Computed values

The (10-11) surface of BaFe2H6 (P6/mmm) (6.2 Å film) was studied in r2SCAN+rVV10 (remark: doubtful: the gap is so narrow that the bands may be crossed or inverted), where its theoretical band gap equals 0.1 eV.